First-principles data

formula, symmetry, case, method, remark, change in the rigid work of separation per Pd atom (from the pure crystal's) [eV], peak traction (in rigid separation) [GPa], relative change in the peak traction (from the pure crystal's) [%]
Al, Fm-3m, "(111) cleavage through a layer of substitutional Pd on Al sites, 3.63 Pd atoms/nm² (1 per 4 primitive surface cells), charge-neutral supercell, cleaved between atomic layers 2.30 Å apart", r2SCAN, not checked against measurements, 0.02, 14.0, 3.1